Calculations on Ru4 adsorbed on NH₂-terminated α-cristobalite SiO₂(101) with 4.9 groups per nm² (non-reacted adsorption configuration) with r²SCAN+rVV10 (remark: this method missed its lab check; may include a change of the surface itself; the surface is metastable, as it has a lower form; the flat form isn't level) yield an energy of the heaped or upright form less the flat-lying form of 0.06 eV. Calculations on the V_Se-Hᵢ associate in zinc selenide (charge +1, C2v symmetry, local vibrational mode: the 3rd highest of 3, a bend or wag of H across its bonds to Zn and Zn) with DFT (r2SCAN) yield a fractional contribution of the defect's hydrogen atom to the kinetic energy of the mode of 0.99 and a vibration angle of the defect's H atom from a ⟨110⟩ direction of 0 °.